crystal & space group & system & theory & DOS within ~0.4 eV of E$_{F}$ [states/eV per atom] \\
\hline
ordered Sc$_{2}$P$_{0.5}$As$_{0.5}$Bi & P2/m, No. 10 & neutral V$_{Sc}$ center (next to 2 As, 3 Bi and 1 P), 32-atom cell & HSEsol & 0.243 \\